Within hybrid DFT (HSE06), a (110) slab of Mg2Y3Ag [P4/mmm, no. 123] (slab thickness = 5.2 Å) (remark: doubtful: it includes the strain energy of another functional's geometry) is found to have a surface energy γ of 1.02 J/m2.